{"formula": "Hf4S3Se5", "case": "freestanding sheet", "xc": "DFT-LDA", "conduction band minimum below the vacuum level [eV]": 5.36}
{"formula": "příbramite (CuSbSe2)", "sg": "Pnma, #62", "case": "(0 1 0)-oriented surface, t_film = 10.1 Å", "xc": "GGA-PBE", "conduction band minimum below the vacuum level [eV]": 4.40, "experiment": "CuSbSe2 (Pnma): electron affinity 3.84 eV (hydrazine solution-processed film, from valence band edge plus gap)"}